At the r2SCAN+rVV10 level, anatase (TiO2)_8 containing 5 substitutional Zr at Ti positions (one quasi-random cell, stress-free, space group P2) (remark: not checked against measurements) shows a length of the shortest cell axis of 3.916 angstrom, a second-longest lattice constant of 3.916 angstrom, a longest lattice parameter of 10.291 angstrom, a volume per formula unit of 39.46 Å3 and a maximum ionic displacement relative to the ideal sites of 0.17 angstrom.